When an Y_Nb center in diniobium carbide (space group P-3m1) (1 out of 18) is calculated with r2SCAN-L (remark: doubtful: it includes the strain energy of another functional's geometry), the energy of substitution is 1.42 eV.

We ran N12 on a Si_Ga center in In2Ga2AlSb5 (space group I-4m2) (1 out of 6) (remark: doubtful: it includes the strain energy of another functional's geometry) and found that its energy of substitution is 1.31 eV.

When a Hg_Zn center in Ag2ZnF5 (space group Cc) (1 out of 4) is calculated with DFT-r2SCAN, the energy of substitution is 2.99 eV.

When a Ca_Sr center (site 1 of 2) in LiSr3Ru2O9 (space group P-3) (1 out of 9) is calculated with PET-MAD-S 1.6 (machine-learned potential) (remark: doubtful: the cell's symmetry or starting geometry may have kept it from a lower structure), the energy of substitution is 0.55 eV.

We ran GAM on a Cl_S center (next to 4 Mg) in Mg3Cd3S2Se4 (space group P3m1) (1 out of 8) (remark: doubtful: it includes the strain energy of another functional's geometry) and found that its energy of substitution is 0.72 eV.

We ran DFT-HSE06 on a Ti_V center in vanadium (space group Im-3m) (1 out of 32) and found that its energy of substitution is 0.34 eV.

We ran r2SCAN+D3(BJ) on a S_Te center (site 1 of 3) in HgZn4Te5 (space group I-4m2) (1 out of 25) (remark: doubtful: it includes the strain energy of another functional's geometry) and found that its energy of substitution is -0.59 eV.

We ran DFT-r2SCAN on a Li_Hg center (site 2 of 2) in Hg2GeSe4 (space group I-4) (1 out of 10) and found that its energy of substitution is -0.86 eV.

When a Hg_Al center in rhombohedral perovskite lanthanum aluminate (1 out of 14) is calculated with TM (remark: doubtful: it includes the strain energy of another functional's geometry), the energy of substitution is 11.23 eV.

When a Fe_Au center in Pt3Au (space group Pm-3m) (1 out of 8) is calculated with DFT-PBEsol, the energy of substitution is -1.02 eV.

When a Si_P center in In4NPAs2 (space group Pmm2) (1 out of 4) is calculated with PET-OMat-S (machine-learned potential), the energy of substitution is 1.50 eV.

When Pb substituting for Sn (next to 8 In and 4 Sn) in In4Sn5 (space group I4/mmm) (1 in 15) is calculated with r2SCAN+rVV10, the energy of substitution is -0.13 eV.

When an Ag_Pd center in PdAl2 (space group Fm-3m) (1 out of 8) is calculated with DFT-PBEsol, the energy of substitution is 1.65 eV.

When a Si_Sn center (site 2 of 4) in Sn4GeS4Se6 (space group P3m1) (1 out of 12) is calculated with SevenNet-l3i5+D3(BJ) (machine-learned potential), the energy of substitution is 0.09 eV.

When an Au_Zn center in chalcopyrite zinc tin arsenide (1 out of 8) is calculated with DFT-PBEsol, the energy of substitution is 0.89 eV.

When Zn substituting for Cu in Fr2CuF6 (space group Fm-3m) (1 in 4) is calculated with DFT-r2SCAN (remark: doubtful: the cells may differ in a second way, such as a distortion that only some of them made, so their differences needn't come from the stated change), the energy of substitution is -0.70 eV.

When a Bi_Co center (site 1 of 2) in tavorite-type LiCoSO4F (1 out of 4) is calculated with DFT-PBEsol, the energy of substitution is -0.21 eV.

We ran revTPSS on a Nb_Sn center in BaB2SnO6 (space group R-3) (1 out of 4) (remark: doubtful: it includes the strain energy of another functional's geometry) and found that its energy of substitution is -1.89 eV.

When a Pd_Co center (next to 8 Co) in Co3Ga (space group Fm-3m) (1 out of 24) is calculated with DFT-PBEsol, the energy of substitution is 0.26 eV.

When a Sn_Ga center in Y2GaSi2 (space group P4/mbm) (1 out of 6) is calculated with DFT-r2SCAN, the energy of substitution is 0.22 eV.

We ran r2SCAN+rVV10 on a Mn_Mo center in β-molybdenum digermanide (1 out of 9) and found that its energy of substitution is 1.10 eV.

When a S_P center (next to 1 Al and 3 Ga) in Ga2Al3N3P2 (space group R3m) (1 out of 8) is calculated with DFT-PBEsol, the energy of substitution is -0.68 eV.

When a C_Zn center in zinc telluride (1 out of 16) is calculated with DFT-HSE06, the energy of substitution is 6.28 eV.

We ran DFT-HSE06 on Te substituting for Pb (3-fold site) in Pb3O4 (space group P42/mbc) (1 in 12) (remark: doubtful: it includes the strain energy of another functional's geometry) and found that its energy of substitution is 0.77 eV.